a free-standing (111) film of 2 cation layers cut from polar orthorhombic (Pca21) ZrO2, polar axis c, with 4 H2O taken up on each face and 1 × (H⁺ taken off on the positive face and H⁺ added on the negative face) per 46 Å² cell; r²SCAN+rVV10 (remark: not checked against measurements); change from the bulk in the spacing between cation layers 1 and 2 (counted from the polarization's positive face) -0.1 %
a free-standing (011) film of 8 cation layers cut from polar orthorhombic (Pca21) HfO2, polar axis c, bare, faces named by its polarization as cut; r²SCAN+rVV10 (remark: this method missed its lab check; the film left that phase as it relaxed, and what it became depends on the search); change from the bulk in the spacing between cation layers 1 and 2 (counted from the polarization's positive face) -36.7 %; change from the bulk in the spacing between cation layers 2 and 3 (counted from the polarization's positive face) 40.8 %; change from the bulk in the spacing between cation layers 3 and 4 (counted from the polarization's positive face) -29.2 %; change from the bulk in the spacing between cation layers 4 and 5 (counted from the polarization's positive face) 36.0 %; change from the bulk in the spacing between cation layers 5 and 6 (counted from the polarization's positive face) -29.2 %; change from the bulk in the spacing between cation layers 6 and 7 (counted from the polarization's positive face) 40.8 %
wurtzite AlN (0001) slab model (space group P63mc, 6 cation layers, no substrate), 2×2 slab, Cl⁻ on the positive side and H⁺ on the negative side, each at a coverage of 4 per 33 Å²; r²SCAN+rVV10 (remark: not checked against measurements); change from the bulk in the spacing between cation layers 1 and 2 (counted from the polarization's positive face) 3.7 %; change from the bulk in the spacing between cation layers 2 and 3 (counted from the polarization's positive face) 1.4 %; change from the bulk in the spacing between cation layers 3 and 4 (counted from the polarization's positive face) 1.4 %; change from the bulk in the spacing between cation layers 4 and 5 (counted from the polarization's positive face) 1.4 %; change from the bulk in the spacing between cation layers 5 and 6 (counted from the polarization's positive face) 1.7 %
m-Hf$_{0.5}$Zr$_{0.5}$O$_{2}$ (100) slab in vacuum (P21/c, 4 cation layers), plane-by-plane Hf/Zr ordering, uncovered surfaces; r²SCAN+rVV10 (remark: this method missed its lab check); change from the bulk in the spacing between cation layers 1 and 2 (counted from the surface, mean of both faces) -2.3 %; change from the bulk in the spacing between cation layers 2 and 3 (counted from the surface, mean of both faces) 0.4 %